First-principles data

compound; space group; system; experiment; method; remark; result
nickel gallium selenide Ni₂Ga₂Se₅; P-3m1, no. 164; -; -; DFT-LDA; -; "C33 60.29 GPa; C44 13.36 GPa; ν_VRH 0.286"
SnGe3Si6; R3m; -; -; HSE06 hybrid DFT; -; computed lowest direct band-gap energy E_dir 0.837 eV
C₂₀H₁₆Br₂; P-1, no. 2; -1.5% biaxial strain in the (001) plane; -; HISS; -; electron effective mass 1.56 m_e
calcium gold arsenide Ca₂Au₃As₄; P4mm, no. 99; -; -; DFT-LDA; -; heat of formation -0.48 eV atom⁻¹
potassium calcium tantalum oxide K₂CaTa₂O₇; I4/mmm, no. 139; -; -; DFT (PBEsol); -; electron effective mass 0.42 m_e
uranium iron silicide UFe₄Si₄; I4/m, no. 87; +2.4% biaxial strain in the (001) plane; -; DFT (PBEsol); not the ground state; V/N 13.5 Å³ per atom
V3Cr5; P4/mmm; -1% biaxial strain in the (110) plane; -; SevenNet-0 (machine-learned potential); -; V/N 12.1 Å³ per atom
AsS; P6₃/mmc, no. 194; -; AsS (realgar, P21/c): band gap = 2.5 eV; HSE06+D3(BJ); -; computed bandgap 0.00 eV
C₂N₂Se; Cmce, no. 64; at 2 GPa; -; HSE06+D3(BJ); -; computed lowest direct band-gap energy E_dir 4.566 eV
mercury lead selenide HgPbSe; P4/nmm, no. 129; -; -; r2SCAN meta-GGA; -; V/N 29.1 Å³ per atom
Nb-Ru-Pt compound Nb₄Ru₅Pt; C2/m, no. 12; -; -; DFT (PBEsol); -; "average DOS within approximately ±0.2 eV of the Fermi level 0.649 states/eV per atom; G_VRH 99.72 GPa; Hill-averaged Young's modulus 265.6 GPa; ν_VRH 0.332; longitudinal sound velocity vl (polycrystalline) 5.819 km/s; vt (polycrystal) 2.921 km/s"
Co2WGe3; P-4m2; -; -; DFT (PBEsol); -; "C33 296.2 GPa; C44 49.44 GPa; ν_VRH 0.333; longitudinal sound velocity vl (polycrystalline) 5.218 km/s; vt (polycrystal) 2.614 km/s; Debye temperature from elastic constants 357.9 K"